Relaxed structures from a DFT study of Ru on Al's site in ScAl7N8 (Cm)

They can include metastable forms and reference structures, such as a clean host or a free molecule. Learned potentials proposed many of the starting structures, and made any amorphous part.

A periodic cell (Al27N32RuSc4, net moment 3 μB), relaxed in HSE06:
64
Lattice="-5.0116 6.3218 5.4805 5.0116 6.3218 -5.4805 -5.0257 6.3218 -5.484" pbc="T T T"
Al -0.004 11.059 -8.21
N -0.641 9.484 -7.425
Al -2.521 9.474 -7.326
Al -2.447 12.642 -7.291
N -0.538 12.642 -7.288
Al -5.006 9.445 -5.458
N -3.05 9.473 -5.469
Sc -0.005 9.457 -5.483
N 2.058 9.464 -5.479
N -2.973 12.642 -5.474
Al -5.006 15.839 -5.458
N -3.05 15.811 -5.469
Sc -5.041 12.642 -5.439
N -5.601 7.923 -4.515
Al -2.457 7.941 -4.489
Al 2.526 7.887 -4.547
N -5.613 10.926 -4.529
Al -2.463 11.074 -4.55
N -0.581 11.148 -4.507
Al -2.463 14.21 -4.55
N -5.613 14.358 -4.529
N -5.601 17.362 -4.515
N -0.619 7.93 -4.344
Al -4.97 10.993 -2.789
Al -4.971 14.291 -2.789
N -3.107 4.731 -2.705
Al 0.055 4.747 -2.655
N 1.955 4.756 -2.712
Al -5.016 7.903 -2.73
N -3.107 7.91 -2.705
Al 0.055 7.894 -2.655
N 1.955 7.884 -2.711
N -3.065 11.038 -2.74
Al 0.006 11.076 -2.74
N -3.065 14.246 -2.74
N -5.558 12.642 -2.103
N -0.617 6.32 -1.884
N -5.653 9.478 -1.945
Al -7.448 12.642 -1.931
N -0.625 12.642 -1.896
N -0.526 3.137 -1.797
Al -2.439 3.157 -1.818
Al -2.509 6.32 -1.828
Al -7.532 9.488 -1.846
Al -2.438 9.483 -1.818
N -0.526 9.504 -1.797
Al -2.528 12.642 -1.84
Ru -5.23 12.642 -0.096
Al -4.978 6.32 0.031
N -3.023 6.32 0.028
Sc -5.016 9.506 -0.003
N -2.953 9.498 0.001
Sc -9.883 12.642 -0.023
N -7.732 12.642 -0.024
N -3.108 12.642 -0.004
Al -2.468 4.706 0.935
Al -2.468 7.935 0.935
Al -2.485 11.075 0.933
N -5.593 7.815 0.973
Al -7.469 11.021 0.992
N -5.631 11.032 1.136
N -3.095 4.747 2.744
Al -5.006 7.886 2.74
N -3.095 7.894 2.744

A periodic cell (Al27N32RuSc4, net moment 1 μB), relaxed in HSE06 with forces of up to 0.17 eV/Å left:
64
Lattice="-5.0116 6.3218 5.4805 5.0116 6.3218 -5.4805 -5.0257 6.3218 -5.484" pbc="T T T"
Al -0.001 11.056 -8.21
N -0.632 9.48 -7.414
Al -2.516 9.473 -7.327
Al -2.441 12.642 -7.287
N -0.534 12.642 -7.288
Al -5.002 9.446 -5.463
Sc -0.003 9.447 -5.474
N -3.043 9.473 -5.468
N 2.054 9.465 -5.479
N -2.967 12.642 -5.469
Al -5.002 15.838 -5.463
N -3.043 15.811 -5.468
Sc -5.037 12.642 -5.435
N -5.6 7.931 -4.512
Al -2.47 7.923 -4.491
Al 2.526 7.878 -4.549
N -5.611 10.926 -4.53
Al -2.459 11.072 -4.547
N -0.576 11.139 -4.514
Al -2.459 14.212 -4.547
N -5.611 14.358 -4.53
N -5.6 17.353 -4.512
N -0.616 7.859 -4.356
Al -4.961 10.995 -2.795
Al -4.961 14.289 -2.795
N -3.104 4.735 -2.702
Al 0.06 4.761 -2.656
N 1.96 4.759 -2.708
Al -5.012 7.906 -2.729
N -3.104 7.906 -2.702
Al 0.06 7.88 -2.656
N 1.96 7.881 -2.708
N -3.061 11.038 -2.741
Al 0.008 11.078 -2.742
N -3.061 14.246 -2.741
N -5.566 12.642 -2.111
N -0.617 6.32 -1.874
N -5.644 9.483 -1.934
Al -7.448 12.642 -1.925
N -0.628 12.642 -1.909
N -0.527 3.145 -1.81
Al -2.441 3.158 -1.819
Al -2.509 6.32 -1.818
Al -7.528 9.489 -1.847
Al -2.441 9.482 -1.82
N -0.527 9.496 -1.81
Al -2.537 12.642 -1.826
Ru -5.294 12.642 -0.103
Al -4.975 6.32 0.03
N -3.023 6.32 0.035
Sc -5.014 9.515 0.006
N -2.958 9.498 0.001
Sc -9.908 12.642 -0.027
N -7.772 12.642 -0.025
N -3.09 12.642 -0.004
Al -2.466 4.704 0.94
Al -2.466 7.936 0.94
Al -2.486 11.084 0.931
N -5.587 7.824 0.967
Al -7.482 11.039 0.99
N -5.628 11.103 1.124
N -3.096 4.743 2.745
Al -5.003 7.884 2.739
N -3.096 7.897 2.745

A periodic cell (Al27N32RuSc4, charge +4, net moment 1 μB), relaxed in DD-RSH-CAM with forces of up to 0.21 eV/Å left:
64
Lattice="-5.0116 6.3218 5.4805 5.0116 6.3218 -5.4805 -5.0257 6.3218 -5.484" pbc="T T T"
Al 0.019 11.067 -8.205
N -0.627 9.502 -7.4
Al -2.512 9.464 -7.315
Al -2.415 12.642 -7.3
N -0.516 12.642 -7.297
N -2.936 6.32 -5.481
Ru 0.001 6.32 -5.474
N 1.808 6.32 -5.452
Al -4.997 9.482 -5.468
N -3.024 9.47 -5.467
Sc -0.017 9.516 -5.487
N 2.037 9.491 -5.482
N -2.978 12.642 -5.499
Al -4.997 15.802 -5.468
N -3.024 15.814 -5.466
Al -2.469 11.084 -4.569
Al -2.469 14.2 -4.569
N -0.576 7.702 -4.49
Al -2.602 7.897 -4.532
N -5.601 7.98 -4.505
Al 2.593 8.043 -4.473
N -5.612 10.966 -4.5
N -0.586 11.149 -4.499
N -5.612 14.318 -4.5
N -5.601 17.304 -4.505
Al -4.95 10.921 -2.795
Al -4.95 14.363 -2.795
N -3.076 4.723 -2.732
N 1.951 4.745 -2.721
Al -4.993 7.895 -2.724
N -3.076 7.917 -2.732
N 1.951 7.895 -2.722
N -3.082 11.041 -2.741
Al 0.023 11.076 -2.743
N -3.082 14.244 -2.741
Al 0.087 4.753 -2.627
Al 0.087 7.888 -2.627
N -0.623 6.32 -1.968
Al -2.479 12.642 -2.004
N -5.639 9.46 -1.919
N -0.637 12.642 -1.924
Al -2.436 3.165 -1.826
N -0.522 3.166 -1.838
Al -2.523 6.32 -1.847
Al -7.524 9.498 -1.835
Al -2.437 9.475 -1.826
N -0.523 9.474 -1.838
Al -7.56 12.642 -1.842
N -5.512 12.642 -1.76
Al -4.97 6.32 0.029
N -3.014 6.32 0.005
Sc -0.018 6.32 0.009
Sc -5.029 9.446 -0.006
N -2.975 9.471 -0.002
Al -2.472 4.746 0.942
Al -2.472 7.895 0.942
Al -7.614 11.065 0.949
N -5.597 7.814 0.981
Al -2.418 10.92 1.007
N -5.588 11.26 0.991
Al -4.989 7.886 2.737
N -3.068 4.759 2.763
N -3.068 7.881 2.763
Sc -5.006 6.32 5.47

A periodic cell (Al27N32RuSc4, charge +3, net moment 2 μB), relaxed in DD-RSH-CAM with forces of up to 0.21 eV/Å left:
64
Lattice="-5.0116 6.3218 5.4805 5.0116 6.3218 -5.4805 -5.0257 6.3218 -5.484" pbc="T T T"
Al 0.01 11.066 -8.22
N -0.63 9.5 -7.409
Al -2.517 9.47 -7.322
Al -2.429 12.642 -7.294
N -0.525 12.642 -7.3
Ru -0.103 6.32 -5.471
N 1.804 6.32 -5.464
Al -5.007 9.476 -5.461
N -3.033 9.476 -5.465
Sc 0.005 9.539 -5.501
N 2.053 9.485 -5.486
N -2.977 12.642 -5.488
Al -5.007 15.809 -5.461
N -3.033 15.808 -5.465
Al -2.469 11.088 -4.553
Al -2.469 14.196 -4.553
N -0.571 7.777 -4.493
Al -2.552 7.919 -4.523
N -5.611 7.954 -4.521
Al 2.557 7.974 -4.506
N -5.61 10.965 -4.495
N -0.587 11.154 -4.491
N -5.61 14.319 -4.495
N -5.611 17.331 -4.521
Al -4.951 10.947 -2.782
Al -4.951 14.337 -2.782
N -3.081 4.727 -2.733
N 1.948 4.75 -2.722
Al -5.001 7.896 -2.739
N -3.081 7.913 -2.733
N 1.948 7.891 -2.722
N -3.077 11.041 -2.732
Al 0.016 11.084 -2.733
N -3.077 14.242 -2.732
Al 0.076 4.759 -2.639
Al 0.076 7.882 -2.64
N -0.622 6.32 -1.946
N -5.641 9.463 -1.929
Al -7.518 12.642 -1.869
Al -2.517 12.642 -1.912
N -0.647 12.642 -1.895
Al -2.434 3.164 -1.829
N -0.522 3.163 -1.834
Al -2.517 6.32 -1.84
Al -7.528 9.492 -1.841
Al -2.434 9.476 -1.829
N -0.522 9.477 -1.834
N -5.536 12.642 -1.822
Al -4.979 6.32 0.03
N -3.024 6.32 0.012
Sc -0.015 6.32 0.01
Sc -5.007 9.423 -0.02
N -2.958 9.477 -0.005
Sc -9.951 12.642 -0.017
N -7.839 12.642 -0.002
Al -2.467 4.734 0.943
Al -2.467 7.906 0.943
N -5.599 7.808 0.989
Al -7.564 11.043 0.958
Al -2.454 10.988 0.974
N -5.583 11.185 0.988
Al -4.995 7.878 2.747
N -3.077 4.758 2.76
N -3.076 7.882 2.759

A periodic cell (Al27N32RuSc4, charge +2, net moment 1 μB), relaxed in DD-RSH-CAM with forces of up to 0.13 eV/Å left:
64
Lattice="-5.0116 6.3218 5.4805 5.0116 6.3218 -5.4805 -5.0257 6.3218 -5.484" pbc="T T T"
Al -0.002 11.063 -8.225
N -0.633 9.493 -7.41
Al -2.521 9.478 -7.328
Al -2.438 12.644 -7.301
N -0.533 12.644 -7.301
N 1.83 6.322 -5.469
Al -5.015 9.472 -5.466
N -3.048 9.482 -5.47
Sc 0.006 9.517 -5.493
N 2.054 9.482 -5.487
N -2.978 12.644 -5.489
Al -5.014 15.815 -5.466
N -3.048 15.805 -5.471
Al -2.473 11.09 -4.552
Al -2.473 14.198 -4.552
N -0.607 7.809 -4.46
N -5.612 7.947 -4.528
Al -2.523 7.936 -4.516
Al 2.532 7.92 -4.544
N -5.612 10.963 -4.505
N -0.589 11.153 -4.498
N -5.612 14.324 -4.505
N -5.612 17.34 -4.528
Al -4.955 10.963 -2.785
Al -4.955 14.325 -2.785
N -3.098 4.729 -2.731
Al 0.074 4.761 -2.67
N 1.953 4.753 -2.727
Al -5.014 7.902 -2.744
N -3.098 7.915 -2.731
Al 0.074 7.883 -2.67
N 1.953 7.891 -2.727
N -3.075 11.045 -2.735
Al 0.008 11.086 -2.736
N -3.075 14.243 -2.735
N -0.624 6.322 -1.944
N -5.644 9.472 -1.929
Al -7.501 12.644 -1.9
N -5.539 12.644 -1.893
Al -2.533 12.644 -1.856
N -0.641 12.644 -1.892
Al -2.441 3.166 -1.83
N -0.529 3.165 -1.836
Al -2.52 6.322 -1.847
Al -7.532 9.488 -1.848
Al -2.441 9.478 -1.83
N -0.528 9.479 -1.836
Al -4.982 6.322 0.026
N -3.026 6.322 0.011
Sc -0.017 6.322 0.001
Sc -5.006 9.449 -0.012
N -2.957 9.483 -0.007
Sc -9.922 12.644 -0.019
N -7.783 12.644 -0.018
Ru -5.232 12.644 -0.034
Al -2.469 4.726 0.935
Al -2.469 7.918 0.936
Al -2.479 11.046 0.937
N -5.6 7.813 0.982
Al -7.535 11.03 0.964
N -5.618 11.156 1.02
Al -5.004 7.88 2.745
N -3.085 4.755 2.75
N -3.085 7.888 2.75

A periodic cell (Al27N32RuSc4, charge -1, net moment 4 μB), relaxed in DD-RSH-CAM:
64
Lattice="-5.0116 6.3218 5.4805 5.0116 6.3218 -5.4805 -5.0257 6.3218 -5.484" pbc="T T T"
Al 0.019 11.036 -8.188
N -0.646 9.471 -7.411
Al -2.525 9.477 -7.328
Al -2.456 12.642 -7.31
N -0.547 12.642 -7.299
Al -2.524 15.807 -7.328
Ru 0.099 6.32 -5.472
Sc -0.019 9.438 -5.473
Al -4.985 9.474 -5.456
N -3.053 9.492 -5.48
N 2.057 9.465 -5.475
Sc -5.028 12.642 -5.456
N -2.962 12.642 -5.485
Al -4.985 15.81 -5.456
N -3.053 15.792 -5.48
Al -2.461 11.069 -4.553
Al -2.461 14.214 -4.553
Al -2.534 7.887 -4.523
Al 2.603 7.927 -4.529
N -5.556 8.016 -4.463
N -5.613 10.949 -4.532
N -0.582 11.141 -4.524
N -5.613 14.335 -4.532
N -5.556 17.268 -4.463
N -0.702 7.935 -4.363
Al -5.007 11.035 -2.771
Al 0.034 11.071 -2.762
Al -5.007 14.249 -2.771
N -3.103 4.726 -2.684
Al 0.014 4.742 -2.694
N 1.934 4.754 -2.727
Al -4.993 7.926 -2.708
N -3.103 7.914 -2.684
Al 0.015 7.898 -2.693
N 1.934 7.887 -2.727
N -3.078 11.046 -2.743
N -3.078 14.238 -2.743
N -5.617 12.642 -2.064
N -0.581 12.642 -2.004
N -0.621 6.32 -1.895
N -5.657 9.491 -1.93
Al -2.451 12.642 -1.889
N -0.529 3.13 -1.797
Al -2.441 3.151 -1.818
Al -2.511 6.32 -1.826
Al -2.44 9.49 -1.818
N -0.529 9.51 -1.797
Al -7.484 12.642 -1.848
Al -4.991 6.32 0.026
N -3.037 6.32 0.027
Sc -5.031 9.524 0.008
N -2.955 9.498 0.005
N -8.032 12.642 -0.012
N -2.665 12.642 -0.007
Sc -0.121 12.642 -0.013
Al -2.463 4.714 0.938
Al -2.463 7.926 0.938
N -5.594 7.821 0.957
Al -2.409 11.035 0.951
Al -7.546 11.076 0.957
N -5.713 11.027 1.118
N -3.087 4.734 2.738
Al -4.978 7.891 2.718
N -3.087 7.906 2.738

A periodic cell (Al27N32RuSc4, charge -2, net moment 3 μB), relaxed in DD-RSH-CAM:
64
Lattice="-5.0116 6.3218 5.4805 5.0116 6.3218 -5.4805 -5.0257 6.3218 -5.484" pbc="T T T"
Al 0.015 11.032 -8.18
N -0.657 9.469 -7.413
Al -2.531 9.477 -7.326
Al -2.459 12.642 -7.306
N -0.554 12.642 -7.299
Al -2.53 15.808 -7.326
N 2.483 6.32 -5.478
Sc -0.013 9.371 -5.473
Al -4.987 9.47 -5.454
N -3.062 9.49 -5.482
N 2.07 9.467 -5.473
N -2.953 12.642 -5.476
Al -4.987 15.814 -5.453
N -3.062 15.794 -5.482
Sc -5.021 12.642 -5.438
Al -2.449 11.056 -4.558
Al -2.449 14.228 -4.557
Al -2.537 7.87 -4.521
Al 2.601 7.925 -4.528
N -5.549 8.025 -4.45
N -5.613 10.945 -4.533
N -0.573 11.122 -4.542
N -5.612 14.339 -4.533
N -5.55 17.259 -4.45
N -0.733 7.941 -4.338
Al -5.016 11.044 -2.763
Al 0.029 11.065 -2.775
Al -5.016 14.241 -2.762
N -3.112 4.73 -2.668
Al 0.002 4.754 -2.703
N 1.931 4.757 -2.722
Al -4.996 7.93 -2.699
N -3.112 7.911 -2.668
Al 0.002 7.886 -2.703
N 1.931 7.883 -2.722
N -3.077 11.043 -2.748
N -3.077 14.241 -2.748
N -5.655 12.642 -2.116
N -0.585 12.642 -2.037
N -0.624 6.32 -1.871
N -5.668 9.493 -1.933
Al -2.465 12.642 -1.877
N -0.531 3.13 -1.794
Al -2.439 3.152 -1.817
Al -2.512 6.32 -1.815
Al -2.438 9.488 -1.817
N -0.53 9.511 -1.794
Al -7.493 12.642 -1.842
Ru -4.764 12.642 -0.064
Al -4.995 6.32 0.026
N -3.041 6.32 0.035
N -2.941 9.495 0.007
Sc -5.025 9.591 0.008
N -8.065 12.642 -0.016
Sc -0.171 12.642 -0.021
Al -2.464 4.713 0.941
N -5.585 7.84 0.939
Al -2.464 7.928 0.941
Al -2.41 11.037 0.953
Al -7.549 11.092 0.959
N -5.745 11.021 1.142
N -3.096 4.727 2.735
Al -4.983 7.897 2.706
N -3.096 7.913 2.735

A periodic cell (Al27N32RuSc4, charge -3, net moment 2 μB), relaxed in DD-RSH-CAM with forces of up to 0.10 eV/Å left:
64
Lattice="-5.0116 6.3218 5.4805 5.0116 6.3218 -5.4805 -5.0257 6.3218 -5.484" pbc="T T T"
Al 0.004 11.024 -8.174
N -0.663 9.462 -7.406
Al -2.537 9.468 -7.32
Al -2.461 12.643 -7.311
N -0.56 12.642 -7.302
Al -2.537 15.816 -7.319
Ru 0.519 6.323 -5.482
N 2.575 6.319 -5.475
Sc 0.018 9.299 -5.481
Al -5.001 9.48 -5.451
N -3.082 9.488 -5.489
N 2.103 9.492 -5.476
N -2.941 12.642 -5.48
Al -5 15.803 -5.451
N -3.082 15.796 -5.488
Sc -5.01 12.642 -5.429
Al -2.437 11.042 -4.57
N -0.56 11.099 -4.568
Al -2.437 14.242 -4.57
Al -2.565 7.862 -4.528
Al 2.592 7.934 -4.527
N -5.606 10.956 -4.515
N -5.606 14.327 -4.515
N -5.552 8.037 -4.444
N -5.551 17.247 -4.444
N -0.781 7.927 -4.341
N -3.068 11.024 -2.771
Al 0.015 11.064 -2.789
N -3.067 14.261 -2.772
N -3.128 4.737 -2.664
N 1.928 4.749 -2.711
Al -0.008 4.77 -2.729
Al -5.008 7.938 -2.693
N -3.128 7.904 -2.663
Al -0.008 7.87 -2.729
N 1.928 7.893 -2.711
Al -5.012 11.071 -2.726
Al -5.011 14.213 -2.725
N -5.696 12.642 -2.095
N -0.607 12.642 -2.06
N -0.626 6.32 -1.861
N -5.675 9.501 -1.926
Al -2.515 12.642 -1.878
N -0.53 3.138 -1.802
Al -2.434 3.163 -1.826
Al -2.516 6.32 -1.813
Al -2.434 9.477 -1.826
N -0.53 9.502 -1.802
Al -7.506 12.641 -1.826
Al -4.996 6.32 0.023
N -3.041 6.321 0.037
N -2.91 9.471 0.005
Sc -4.995 9.662 0
N -8.111 12.642 -0.017
Sc -0.211 12.642 -0.031
Al -2.457 4.724 0.949
N -5.572 7.863 0.913
Al -2.457 7.917 0.949
Al -2.419 11.027 0.954
Al -7.575 11.101 0.952
N -5.791 11.035 1.139
N -3.111 4.726 2.735
Al -4.996 7.899 2.692
N -3.11 7.913 2.736

A periodic cell (Al27N32RuSc4, charge -4, net moment 1 μB), relaxed in DD-RSH-CAM with forces of up to 0.11 eV/Å left:
64
Lattice="-5.0116 6.3218 5.4805 5.0116 6.3218 -5.4805 -5.0257 6.3218 -5.484" pbc="T T T"
Al 0.006 11.043 -8.183
N -0.692 9.51 -7.424
Al -2.552 9.481 -7.334
Al -2.465 12.656 -7.323
N -0.56 12.655 -7.315
Al -2.552 15.831 -7.335
Sc 0.037 9.281 -5.527
N -3.076 9.49 -5.503
N 2.118 9.504 -5.475
N -2.936 12.655 -5.497
N -3.076 15.821 -5.504
N 2.511 6.333 -5.383
Al -4.994 9.499 -5.437
Sc -5.007 12.656 -5.39
Al -4.994 15.812 -5.436
Al -2.415 11.047 -4.594
N -0.545 11.112 -4.594
Al -2.415 14.264 -4.595
Al -2.542 7.876 -4.53
Al 2.592 7.945 -4.528
N -5.59 10.963 -4.488
N -5.59 14.348 -4.487
N -5.546 8.049 -4.449
N -5.545 17.262 -4.448
N -0.753 7.952 -4.323
N -3.023 11.005 -2.821
Al -0.033 11.079 -2.798
N -3.021 14.306 -2.823
N -3.123 4.758 -2.664
Al -0.011 4.775 -2.706
N 1.913 4.767 -2.723
Al -5.007 7.946 -2.703
N -3.125 7.911 -2.663
Al -0.013 7.893 -2.706
N 1.912 7.901 -2.724
Al -4.971 11.091 -2.636
Al -4.969 14.219 -2.63
N -5.821 12.654 -2.206
N -0.656 12.656 -2.044
N -5.703 9.481 -1.944
Al -7.591 12.655 -1.85
Al -2.426 3.172 -1.834
N -0.528 3.156 -1.785
Al -2.506 6.334 -1.806
N -0.618 6.334 -1.84
Al -2.426 9.495 -1.833
N -0.528 9.512 -1.785
Al -2.652 12.655 -1.81
Ru -4.729 12.661 -0.37
Al -4.983 6.334 0.014
N -3.023 6.335 0.041
N -2.896 9.488 0.007
Sc -4.978 9.706 -0.044
N -8.119 12.655 -0.014
Sc -0.251 12.656 -0.032
N -5.557 7.877 0.887
Al -7.552 11.113 0.95
Al -2.443 4.732 0.962
Al -2.442 7.937 0.964
Al -2.416 11.044 0.955
N -5.763 11.038 1.156
N -3.158 4.732 2.726
Al -5.045 7.911 2.683
N -3.157 7.935 2.727

A periodic cell (Al27N32RuSc4, charge -5), relaxed in DD-RSH-CAM:
64
Lattice="-5.0116 6.3218 5.4805 5.0116 6.3218 -5.4805 -5.0257 6.3218 -5.484" pbc="T T T"
Al 0.046 11.06 -8.196
N -0.665 9.556 -7.45
Al -2.514 9.458 -7.326
Al -2.46 12.633 -7.273
N -0.542 12.63 -7.289
Sc -0.015 9.236 -5.539
Al -4.949 9.413 -5.467
N -3.016 9.446 -5.484
N 2.067 9.441 -5.467
N -3.015 15.822 -5.483
Al -4.948 15.856 -5.469
N -3.187 6.314 -5.431
N 2.477 6.313 -5.401
N -2.945 12.634 -5.444
Sc -5.039 12.632 -5.186
N -5.597 10.809 -4.551
Al -2.406 11.027 -4.557
N -0.533 11.083 -4.581
Al -2.406 14.24 -4.557
N -5.596 14.458 -4.556
Al -2.482 7.807 -4.541
Al 2.601 7.901 -4.506
N -5.545 7.992 -4.452
N -5.545 17.275 -4.45
N -0.684 7.852 -4.304
N -3.037 10.965 -2.791
Al 0.011 11.078 -2.788
N -3.038 14.299 -2.79
N -3.075 4.745 -2.654
Al 0.02 4.773 -2.658
N 1.936 4.754 -2.693
Al -4.967 7.88 -2.717
N -3.077 7.877 -2.653
Al 0.017 7.851 -2.658
N 1.934 7.868 -2.693
Al -4.983 10.996 -2.673
N -5.709 12.638 -2.74
Al -4.98 14.274 -2.687
N -0.685 12.633 -2.066
N -5.678 9.38 -1.973
Al -2.416 3.149 -1.813
N -0.513 3.113 -1.801
Al -2.453 6.312 -1.771
Al -7.523 9.485 -1.846
Al -2.416 9.474 -1.812
N -0.513 9.512 -1.8
Al -7.342 12.629 -1.772
Al -2.748 12.631 -1.775
N -0.572 6.311 -1.739
Ru -5.217 12.618 -0.595
Sc -5.028 9.713 -0.065
Sc -0.246 12.634 -0.056
Al -4.959 6.313 0.032
N -2.945 9.503 0.014
N -2.999 6.31 0.07
N -5.545 7.863 0.901
Al -7.488 11.141 0.936
Al -2.429 4.676 0.986
Al -2.429 7.946 0.984
Al -2.412 11.044 0.972
N -5.691 11.1 1.176
Al -4.999 7.867 2.693
N -3.111 4.708 2.758
N -3.109 7.912 2.758

A periodic cell (Al27N32RuSc4, charge +5), relaxed in DD-RSH-CAM with forces of up to 0.17 eV/Å left:
64
Lattice="-5.0116 6.3218 5.4805 5.0116 6.3218 -5.4805 -5.0257 6.3218 -5.484" pbc="T T T"
Al 0.031 11.083 -8.197
N -0.627 9.513 -7.405
Al -2.51 9.461 -7.311
Al -2.413 12.653 -7.299
N -0.517 12.652 -7.303
N -2.971 6.331 -5.48
Ru 0.025 6.326 -5.479
N 1.757 6.331 -5.478
Al -4.989 9.499 -5.482
N -3.015 9.479 -5.471
Sc -0.013 9.532 -5.493
N 2.044 9.501 -5.491
N -2.976 12.652 -5.503
Al -4.989 15.807 -5.483
N -3.016 15.825 -5.471
Al -2.458 11.092 -4.585
Al -2.458 14.212 -4.584
N -0.547 7.691 -4.528
Al -2.646 7.904 -4.537
N -5.579 8.003 -4.501
N -5.61 10.978 -4.511
N -0.58 11.159 -4.506
N -5.61 14.327 -4.512
N -5.58 17.303 -4.501
Al 2.636 8.131 -4.425
Al -4.937 10.901 -2.822
N -3.08 11.047 -2.755
Al 0.031 11.086 -2.753
N -3.081 14.258 -2.755
Al -4.937 14.404 -2.824
N -3.068 4.732 -2.733
N 1.95 4.752 -2.721
Al -4.981 7.9 -2.716
N -3.067 7.929 -2.734
N 1.95 7.91 -2.721
Al 0.088 4.757 -2.615
Al 0.088 7.903 -2.618
Al -2.458 12.652 -2.076
N -0.622 6.331 -1.985
Al -2.52 6.33 -1.852
N -5.639 9.47 -1.924
N -0.632 12.652 -1.939
Al -2.424 3.175 -1.834
N -0.516 3.17 -1.843
Al -7.521 9.522 -1.831
Al -2.424 9.486 -1.835
N -0.515 9.49 -1.844
Al -7.599 12.652 -1.838
N -5.537 12.653 -1.698
Al -4.97 6.331 0.023
N -3.016 6.331 -0.004
Sc -0.011 6.33 -0.002
Sc -5.024 9.451 -0.012
N -2.968 9.482 -0.011
Sc -0.025 12.652 -0.017
Al -2.468 4.769 0.935
Al -2.469 7.892 0.934
Al -7.66 11.079 0.944
N -5.591 7.824 0.975
N -5.561 11.288 0.956
Al -2.376 10.853 1.055
Al -4.98 7.897 2.727
N -3.062 4.77 2.753
N -3.062 7.892 2.753

A periodic cell (Al27N32RuSc4, charge -1), relaxed in DD-RSH-CAM:
64
Lattice="-5.0116 6.3218 5.4805 5.0116 6.3218 -5.4805 -5.0257 6.3218 -5.484" pbc="T T T"
Al -0.002 11.06 -8.197
N -0.638 9.486 -7.423
Al -2.514 9.475 -7.328
Al -2.446 12.642 -7.281
N -0.542 12.642 -7.281
Al -4.996 9.43 -5.459
Sc -0.019 9.356 -5.467
N 2.049 9.444 -5.477
N -3.035 9.46 -5.465
N -2.96 12.642 -5.46
N -3.035 15.824 -5.465
Al -4.996 15.854 -5.458
Sc -5.033 12.642 -5.372
Al 2.529 7.858 -4.552
Al -2.443 11.063 -4.553
Al -2.443 14.221 -4.553
N -5.587 7.923 -4.502
Al -2.448 7.906 -4.474
N -5.618 10.891 -4.539
N -0.565 11.116 -4.532
N -5.618 14.392 -4.539
N -5.587 17.361 -4.503
N -0.636 7.857 -4.285
Al -4.967 10.986 -2.803
N -3.059 11.031 -2.751
Al 0.008 11.068 -2.759
Al -4.967 14.298 -2.802
N -3.059 14.253 -2.751
N -3.11 4.739 -2.685
N 1.958 4.76 -2.699
Al -5.013 7.902 -2.716
N -3.11 7.902 -2.685
N 1.958 7.88 -2.699
Al 0.05 4.771 -2.633
Al 0.05 7.869 -2.633
N -5.595 12.642 -2.238
Al -7.449 12.642 -1.965
N -5.649 9.476 -1.943
N -0.615 12.642 -1.943
N -0.526 3.133 -1.794
Al -2.439 3.155 -1.812
Al -2.496 6.32 -1.803
N -0.607 6.32 -1.806
Al -7.525 9.488 -1.847
Al -2.438 9.485 -1.812
N -0.526 9.508 -1.794
Al -2.531 12.642 -1.831
Ru -5.34 12.642 -0.215
N -7.768 12.642 -0.054
Al -4.977 6.32 0.034
N -3.023 6.32 0.046
N -2.963 9.518 0.004
Sc -5.031 9.606 0.013
Sc -9.919 12.642 -0.044
N -3.033 12.642 -0.024
Al -2.471 4.684 0.931
N -5.577 7.846 0.949
Al -2.471 7.956 0.931
Al -2.482 11.104 0.928
Al -7.46 11.056 1.007
N -5.648 11.105 1.196
N -3.103 4.73 2.733
Al -5.003 7.894 2.721
N -3.103 7.91 2.733

A periodic cell (Al27N32RuSc4, charge -1), relaxed in DD-RSH-CAM with forces of up to 0.19 eV/Å left:
64
Lattice="-5.0116 6.3218 5.4805 5.0116 6.3218 -5.4805 -5.0257 6.3218 -5.484" pbc="T T T"
Al -0.003 11.056 -8.204
N -0.642 9.482 -7.431
Al -2.518 9.473 -7.328
Al -2.45 12.642 -7.29
N -0.542 12.642 -7.284
Al -4.999 9.44 -5.458
Sc -0.008 9.421 -5.479
N -3.046 9.473 -5.47
N 2.059 9.455 -5.476
N -2.969 12.642 -5.469
Al -5 15.844 -5.457
N -3.046 15.811 -5.47
Sc -5.039 12.642 -5.417
Al 2.534 7.867 -4.552
N -5.586 7.932 -4.504
Al -2.453 7.93 -4.48
N -5.614 10.91 -4.542
Al -2.453 11.07 -4.55
N -0.575 11.139 -4.52
Al -2.453 14.214 -4.549
N -5.614 14.373 -4.541
N -5.586 17.353 -4.504
N -0.642 7.96 -4.306
Al -4.975 11.003 -2.797
Al 0.008 11.075 -2.752
Al -4.975 14.281 -2.796
N -3.112 4.734 -2.688
Al 0.051 4.749 -2.654
N 1.957 4.756 -2.706
Al -5.014 7.905 -2.723
N -3.111 7.906 -2.688
Al 0.051 7.892 -2.654
N 1.958 7.885 -2.706
N -3.063 11.035 -2.745
N -3.063 14.249 -2.744
N -5.592 12.642 -2.211
N -5.653 9.48 -1.951
N -0.612 6.32 -1.862
Al -7.434 12.642 -1.934
N -0.617 12.642 -1.928
N -0.525 3.127 -1.79
Al -2.435 3.153 -1.813
Al -2.502 6.32 -1.814
Al -7.528 9.49 -1.847
Al -2.434 9.487 -1.813
N -0.524 9.513 -1.79
Al -2.533 12.642 -1.821
Ru -5.29 12.642 -0.129
Al -4.979 6.321 0.034
N -3.024 6.32 0.039
Sc -5.02 9.541 0.002
N -2.953 9.507 0.004
Sc -9.919 12.642 -0.033
N -7.768 12.642 -0.024
N -3.026 12.642 -0.006
Al -2.465 4.693 0.936
Al -2.465 7.947 0.936
Al -2.477 11.095 0.928
N -5.587 7.823 0.961
Al -7.465 11.032 1
N -5.653 11.002 1.174
N -3.101 4.74 2.739
Al -5.004 7.888 2.729
N -3.101 7.9 2.739
